C_O-H complex near the a-SiO2/a-InGaZnO4 interface, 2.2 Å into the a-InGaZnO4 from interface 2
functional: HSE06
remark: one site in one model; this method missed its lab check
isotropic 115In hyperfine splitting constant of the atom bearing the most spin density, in the +2 charge state: 3935.6 MHz

In vacancy near the interface of pseudomorphic In0.5Ga0.5As on InP(001), 0.8 Å from interface 1 on the InP side, at a site with 2 As and 2 P nearest neighbours
functional: HSE06
remark: one site in one model; the defect moves or rebonds away from this site; this method missed its lab check
isotropic 115In hyperfine splitting constant of the atom bearing the most spin density, in the +2 charge state: 1381.7 MHz